hydroxylated α-Al2O3(0001) surface (15.3 bridging OH nm⁻²), reaction O-H* + O-AlMe2* → (O)2AlMe* + CH4 (later ligand exchange; following O-H* + AlMe3 → O-AlMe2* + CH4; the grafted Al is bonded to one O and one OH of the surface), 1.37 nm² cell by ωB97M-V//r2SCAN+rVV10 (remark: not checked against measurements) -> reaction energy to separated products at the most favorable site found -1.61 eV
GaP (110) surface, no adsorbates, etch step SOCl2(g) → Cl (on 1 Ga) + SOCl (on 1 P) (SOCl2 breaking its S-Cl bond), 1.25 nm² cell by RPBE//r2SCAN+rVV10 (remark: not checked against measurements) -> ΔE‡ relative to the adsorbed state -0.01 eV, transition-state energy relative to the separated reactants 0.18 eV, reverse barrier 0.84 eV, overall barrier (largest rise from any state to a later one) 0.19 eV
a-InGaZnO (In:Ga:Zn = 1:4:1), Ga atom (bonded to 4 O and 1 H; to 4 O without the defect; 1.81 Å from the defect) at interstitial H (charge -1; as H on metal; nearest metals Ga at 1.6 Å, Ga at 1.8 Å, Zn at 2.8 Å, Ga at 3.1 Å and In at 3.2 Å) by LAK on r2SCAN geometries (remark: such values missed their lab check; a learned potential made the glass; usually not the lowest form at this charge) -> ⁷¹Ga QCC (C_Q) 12.7 MHz
α-quartz GeO2 (space group P3121), interstitial Au by r2SCAN with HSE06 band edges (remark: a lower state may be missing) -> ZPL position for hole capture by a center of charge -1 4.02 eV, Franck–Condon relaxation energy on hole trapping by the -1 charge state 1.21 eV, free-to-bound emission linewidth at 300 K (hole capture in charge state -1) 0.66 eV
Sr-Ge co-doped h-BN-like AlN (12.5% Sr, 12.5% Ge of cation sites), constrained to be planar, stress-free, one quasi-random Al36Sr6Ge6N48 cell by HSE06 on r2SCAN+rVV10 geometries (remark: this method missed its lab check) -> calculated band gap Eg (counting any defect levels) 2.67 eV
O vacancy with added F near the amorphous HfO2/amorphous Al2O3 interface, 0.1 Å into the amorphous Al2O3 from interface 1 by DFT (r2SCAN) (remark: one site in one model; the defect moves or rebonds away from this site; a lower structure may be missing; includes a wider rearrangement of the stack; not checked against measurements) -> detachment energy of fluorine as a free atom when the Fermi level lies at the valence band edge of amorphous HfO2 2.39 eV, energy gain on capture of a free F atom (positive if bound), Fermi level at the centre of the a-HfO2 gap 4.61 eV
Na interstitial in a-GeS2, charge +1, Fermi level at mid-gap, mean over cells' lowest sites by PBEsol on r2SCAN geometries (remark: not checked against measurements; a learned potential made the glass; the guest binds to a flaw of the glass in some cells; the glass settled further in some cells) -> formation energy in the Na-rich limit (bulk Na reference) -1.77 eV, solution energy (atomic Na reference) -2.92 eV
ferroelectric orthorhombic hafnium dioxide, defect pair of a substitutional Si impurity at the Hf site and the O self-interstitial, charge -1, spin 1/2, about C1 symmetry, nucleus: Si with 6 O at 1.75 to 2.00 Å, part of the defect, 1.76 Å from the atom with the most spin by hybrid DFT (HSE06) (remark: this charge is never the stable one; the electron may be partly the host's own; the isotropic part lacks core polarization) -> Si-29 contact hyperfine constant 18.6 MHz, ²⁹Si anisotropic hyperfine parameter b (with A∥ = a + 2b) -0.89 MHz
t-Hf0.5Zr0.5O2 (100) slab in vacuum (P42/nmc, 8 cation layers), indexed on a 3.6 × 3.6 × 5.2 Å cell, Hf and Zr in alternate planes, with 1 HF taken up on each face per 37 Å² cell by r2SCAN+rVV10 (remark: not checked against measurements) -> bulk energy of the parent phase with respect to monoclinic P21/c bulk 94.5 meV per cation
near-interfacial C_i defect in an a-HfO2/a-InGaZn4O7 stack, 4.5 Å into the amorphous InGaZn4O7 from interface 2, bonded to 3 O at charge +4, bonded to 1 Ga + 2 O at charge +2 by DFT (r2SCAN) (remark: one site in one model; the glass itself may hold the carrier; not converged with the cell's size; the same calculation in HSE06 missed its lab check) -> (+4/+2) charge transition level above the a-InGaZn4O7 VBM 1.22 eV
monoclinic ZrO2 (space group P21/c), Hf on Zr's site next to La on Zr's site, charge 0, spin 1/2, about C1 symmetry, nucleus: O with 1 O at 2.11 Å, 3 Zr at 2.21 to 2.25 Å and 1 Hf at 2.50 Å, 2.11 Å from the atom with the most spin by hybrid DFT (HSE06) (remark: a lower, rearranged state exists) -> smallest-magnitude principal value of the ¹⁷O hyperfine tensor 1.27 MHz, ¹⁷O principal hyperfine coupling constant (middle by magnitude) 2.21 MHz, largest-magnitude principal value of the ¹⁷O hyperfine tensor -227 MHz, core-polarisation term of the isotropic ¹⁷O HFCC 65.6 MHz
reaction (Cp)* → cyclo[CCHCHCHCH]* + H* on Mo/N-terminated β-Mo2N(001) by harmonic transition-state theory on r2SCAN+rVV10//rev-vdW-DF2 (remark: the same calculation in rev-vdW-DF2 missed its lab check on barriers) -> log10 k_fwd (s⁻¹) at 200 °C 7.5, log10 k_fwd (s⁻¹) at 300 °C 8.5, log10 k_fwd (s⁻¹) at 400 °C 9.2, log10 of the reverse reaction rate per site in s⁻¹ at unit coverages and 300 °C 5.6